Crystal & System & Method & Remark & Shortest Si–Co bond [Å] & Length of the longest silicon–cobalt bond [Å] & Minimum bond distance r_min(Si–Si) [Å] & Length of the longest silicon–silicon bond [Å] & Si–Hf bond length to the adsorbate [Å] \\
\hline
clean Si-Co-Si trilayer-terminated CoSi2(111) & surface Si atom (bonded to 4 Co and 3 Si, and to Hf of the adsorbate; 1.5 Å below the adsorbate-free surface's top heavy atom) beside reacted HfI4 (split into HfI3 (on Co and Si) and I (on Co and Si)), θ = 0.91 nm⁻² & r2SCAN+rVV10 & other products may be lower & 2.23 & 2.31 & 2.56 & 2.61 & 3.05 \\